First-principles data

Li2Ba2SbBi in P-6m2, #187, [0001]–[11-20] shear strain: +3%
functional: PBEsol
hole eff. mass (directional harmonic avg.): 0.151 mₑ
strain energy per atom: 2.377 meV atom⁻¹
τ_shear: 0.806 GPa

C9H5N in P-1, at 1.5 GPa
functional: r²SCAN+rVV10
hole eff. mass (directional harmonic avg.): 3.141 mₑ

SO2 (sulfurous anhydride) in Aea2, #41
functional: MGGAC
hole eff. mass (directional harmonic avg.): 1.940 mₑ

hafnium iron platinum antimonide Hf2FePtSb2 in I-42d, #122
functional: r2SCAN
hole eff. mass (directional harmonic avg.): 1.196 mₑ

SrHOBr in P63mc
functional: r2SCAN
hole eff. mass (directional harmonic avg.): 1.376 mₑ
VRH shear modulus G: 16.03 GPa
VRH Young's modulus: 42.05 GPa
second-order elastic constant C11: 65.92 GPa
second-order elastic constant C12: 30.46 GPa

ordered Cd0.6Zn0.4Te in Cm, #8
functional: r2SCAN
hole eff. mass (directional harmonic avg.): 0.237 mₑ

Ag2CdSiSe3Te in Cm, at 0.5 GPa
functional: PBEsol
remark: doubtful: the gap is so narrow that the bands may be inverted
hole eff. mass (directional harmonic avg.): 0.770 mₑ

LaAlSiO in P6_3mc, #186, external pressure of 7.5 GPa
functional: r2SCAN
hole eff. mass (directional harmonic avg.): 0.770 mₑ

MgAsP in Pna2_1, #33
functional: GLLB-SC
remark: doubtful
hole eff. mass (directional harmonic avg.): 1.034 mₑ

Cs2PtF6 in P-3m1
functional: rev-vdW-DF2
remark: doubtful
hole eff. mass (directional harmonic avg.): 7.507 mₑ

Cu4Cd2SiGeS8 in Amm2, #38
functional: r2SCAN
hole eff. mass (directional harmonic avg.): 0.517 mₑ

Rb4F3Br in Pmmm, #47
functional: PBEsol
remark: doubtful
hole eff. mass (directional harmonic avg.): 1.557 mₑ

C3Se2 in Cmce, on the lattice of C3S2
functional: r²SCAN+D3(BJ)
hole eff. mass (directional harmonic avg.): 0.523 mₑ

Bi2ScSbTe6 in Pm, #6
functional: LDA
hole eff. mass (directional harmonic avg.): 0.123 mₑ

1T-Lu2CCl2 in P-3m1
functional: rev-vdW-DF2
hole eff. mass (directional harmonic avg.): 0.944 mₑ

lithium tin telluride Li2SnTe3 in Imm2, #44
functional: PBEsol
remark: doubtful
hole eff. mass (directional harmonic avg.): 0.941 mₑ

C4H20Cl6Ir2O6 in P-1, #2
functional: r²SCAN+D3(BJ)
remark: doubtful
hole eff. mass (directional harmonic avg.): 7.844 mₑ

ordered Cd0.5Zn0.5Te in P-4m2, #115
functional: PBEsol
hole eff. mass (directional harmonic avg.): 0.158 mₑ
median photon energy hν for optical transitions: 4.109 eV

Zr2Sn3S4Se6 in P3m1, #156
functional: r²SCAN+D3(BJ)
hole eff. mass (directional harmonic avg.): 0.300 mₑ

lead tin mercury sulfide Pb3Sn2HgS6 in C2/m, #12
functional: vdW-DF2
hole eff. mass (directional harmonic avg.): 0.267 mₑ

LiSbO2 in P2_1/m, #11
functional: LDA
hole eff. mass (directional harmonic avg.): 1.065 mₑ

β-Li3TaO4 in C2/c, -1% uniaxial strain along [100]
functional: r2SCAN
remark: doubtful
hole eff. mass (directional harmonic avg.): 1.858 mₑ

thallium gallium chloride TlGaCl6 in C2, #5
functional: r2SCAN
remark: doubtful
hole eff. mass (directional harmonic avg.): 2.048 mₑ

CuGaSi2O6 in R3, at 10 GPa
functional: PBEsol
remark: doubtful
hole eff. mass (directional harmonic avg.): 3.963 mₑ

CSe2 in Pbcn
functional: MGGAC
remark: doubtful
hole eff. mass (directional harmonic avg.): 1.065 mₑ

SiP2O6F2 in P-3, +1.5% biaxial strain in the (0001) plane, other dimensions held
functional: LDA
remark: doubtful
hole eff. mass (directional harmonic avg.): 2.658 mₑ

Na2ZnSiS4 in Pc, #7, lattice parameters set to Ag2ZnSiS4 values
functional: N12
remark: doubtful
hole eff. mass (directional harmonic avg.): 3.096 mₑ

Pb2ZnS2Se in Cmc2_1, #36, -1% (001) biaxial strain
functional: PBEsol
hole eff. mass (directional harmonic avg.): 0.856 mₑ
strain energy per atom: 1.469 meV atom⁻¹
average in-plane normal stress (+ tensile, − compressive): -0.798 GPa

potassium thallium iodide KTlI2 in R-3m, #166, external pressure of 8 GPa
functional: N12
hole eff. mass (directional harmonic avg.): 0.535 mₑ

Na2YAsO4 in P2/m, #10
functional: r2SCAN
hole eff. mass (directional harmonic avg.): 1.033 mₑ

C8H14O4 in P1, #1, external pressure of 1.5 GPa
functional: rVV10
remark: doubtful
hole eff. mass (directional harmonic avg.): 3.326 mₑ

ordered Zn0.25Cd0.75S in Pm, #6
functional: r2SCAN
hole eff. mass (directional harmonic avg.): 0.463 mₑ
median photon energy hν for optical transitions: 6.340 eV